Simulation summary

AlCl4LiO6S3 (No. 62)
functional: r2SCAN+rVV10
effective mass of electrons along the crystallographic a axis: 9.7 mₑ
electron mass parallel to the b-axis: 14 mₑ
c-axis electron effective mass: 34 mₑ

PdCu5 (Amm2)
functional: r2SCAN meta-GGA
principal EFG component Vzz at the Pd site: -3.92 ×10²¹ V/m²
EFG asymmetry parameter η at the Pd site: 0.34
magnitude of the Pd quadrupole coupling constant: 62.6 MHz
highest pure quadrupole resonance frequency of palladium: 18.4 MHz